| Compound | Case | Functional | Remark | Oxygen K-edge photoabsorption cross section at peak 1 of 3 [Mb] | σ_peak (O K-edge, 2nd of 3 peaks) [Mb] | O K-edge absorption cross section at the 3rd of 3 peaks [Mb] |
|---|---|---|---|---|---|---|
| amorphous InGaZnO4 of low density (5.24 g/cm³) | O atom (neighbours Zn at 2.01 Å (which has 4 O), Zn at 2.01 Å (4 O), In at 2.15 Å (6 O), In at 2.24 Å (6 O); 2.38 Å from the defect) at an O vacancy (charge +2; the missing O was bonded to 2 In and 1 Zn; nearest metals In at 2.0 Å, In at 2.1 Å, Zn at 2.3 Å, Ga at 3.1 Å and Zn at 3.2 Å), 1 eV broadening, energy scale calibrated to ZnO's measured peak | r2SCAN with half a core hole | not checked against measurements; a learned potential made the glass; includes a lasting rearrangement of the glass | 1.38 | 0.96 | 0.71 |